Calculated properties

Within PBEsol, rhombohedral Ba$_2$SrAl$_3$Ge$_3$H$_3$ [R3, rhombohedral] is found to have a formation energy of -0.56 eV/atom.
Within optB88-vdW, LaYRu4Si4 [Cmmm] (remark: doubtful: it includes the strain energy of another functional's geometry) is found to have a formation energy of -0.78 eV/atom.
Within r2SCAN+rVV10, InGa2AlAs4 [P-42m] (remark: doubtful: it includes the strain energy of another functional's geometry) is found to have a formation energy of -0.44 eV/atom.
cubic NiCl [Fm-3m, cubic] was studied in LDA (remark: doubtful), where its formation energy equals -0.09 eV/atom.
cubic PtCu$_2$Al [Fm-3m, cubic] was studied in r2SCAN, where its formation energy equals -0.37 eV/atom.
Within r2SCAN+rVV10, rhombohedral ScGaPAs [R3m, rhombohedral] (remark: doubtful: it includes the strain energy of another functional's geometry) is found to have a formation energy of -0.72 eV/atom.
Within vdW-DF2, NaNGeO [R3m] is found to have a formation energy of -0.52 eV/atom.
trigonal TiCuAl$_2$ [P3m1, trigonal] was studied in PET-MAD-S 1.6 (machine-learned potential), where its formation energy equals -0.06 eV/atom.
Within PBEsol, rhombohedral Ca$_2$PBr [R-3m, rhombohedral] is found to have a formation energy of -1.64 eV/atom.
Within PBE, TaRuRhAl [P4mm] (remark: doubtful: it includes the strain energy of another functional's geometry) is found to have a formation energy of -0.65 eV/atom.
tetragonal PtAgCu$_2$ [I-4m2, tetragonal] was studied in r2SCAN, where its formation energy equals -0.01 eV/atom.
Within PET-MAD-S 1.6 (machine-learned potential), tetragonal K$_2$PdBr$_4$ [P4/mmm, tetragonal] is found to have a formation energy of -1.46 eV/atom. Experiment gives it a formation enthalpy of -908.8 kJ/mol.
Within PBE, TaWCo6 [P-6m2] is found to have a formation energy of -0.16 eV/atom.
SrZn5 [P6/mmm] was studied in LDA, where its formation energy equals -0.22 eV/atom.
rhombohedral RbO$_3$Cl [R3m, rhombohedral] was studied in LDA (remark: doubtful: it includes the strain energy of another functional's geometry), where its formation energy equals -1.08 eV/atom. In experiments on it, the formation enthalpy is -93.8 kcal/mol (298 K).
Within LDA, fluorite TiO$_2$ (remark: doubtful: it includes the strain energy of another functional's geometry) is found to have a formation energy of -3.18 eV/atom. In experiments on TiO2 (rutile, P42/mnm), the formation enthalpy is -944 kJ/mol (298 K).
tetragonal VWGe$_4$ [P4/mmm, tetragonal] was studied in r2SCAN, where its formation energy equals 0.01 eV/atom.
Within LDA, cubic TiCuIrAl [F-43m, cubic] is found to have a formation energy of -0.66 eV/atom.
rhombohedral MgGeO$_2$ [R-3m, rhombohedral] was studied in PBEsol, where its formation energy equals -1.67 eV/atom.
Within r2SCAN, tetragonal YNiBC [P4/nmm, tetragonal] is found to have a formation energy of -0.64 eV/atom.
Y2InCu3O6 [C2/m] was studied in PBEsol, where its formation energy equals -2.01 eV/atom.
Within MS2, tetragonal GaAl$_2$P$_3$ [I-4m2, tetragonal] (remark: doubtful: it includes the strain energy of another functional's geometry) is found to have a formation energy of -0.65 eV/atom.
Within LDA, rhombohedral NaN$_3$ [R-3m, rhombohedral] is found to have a formation energy of -0.36 eV/atom. Experimentally, it has a formation enthalpy of 5.19 kcal/mol, or 0.0563 eV/atom (298 K).
Within MACE-MPA-0 (machine-learned potential), tetragonal TiWRuIr [P4mm, tetragonal] is found to have a formation energy of -0.22 eV/atom.
Within WC, cubic ScAgSn [F-43m, cubic] (remark: doubtful: it includes the strain energy of another functional's geometry) is found to have a formation energy of -0.51 eV/atom.
cubic YPt$_2$Sn [Fm-3m, cubic] was studied in LAK, where its formation energy equals -0.90 eV/atom.
Within PBE, cubic Ca$_3$GeN [Pm-3m, cubic] is found to have a formation energy of -0.74 eV/atom.
Within PBEsol, tetragonal YRu$_2$Si$_2$ [I4/mmm, tetragonal] is found to have a formation energy of -0.93 eV/atom.
Within PET-MAD-S 1.6 (machine-learned potential), tetragonal InYAl$_2$N$_4$ [I-4, tetragonal] is found to have a formation energy of -1.20 eV/atom.
hexagonal ScAuGe [P6$_3$mc, hexagonal] was studied in SevenNet-0 (machine-learned potential), where its formation energy equals -0.75 eV/atom.
tetragonal W$_3$Ta [P4$_2$/mmc, tetragonal] was studied in MACE-MPA-0 (machine-learned potential), where its formation energy equals 0.06 eV/atom.
Within r2SCAN, Nb2InC MAX phase [P63/mmc] is found to have a formation energy of -0.55 eV/atom.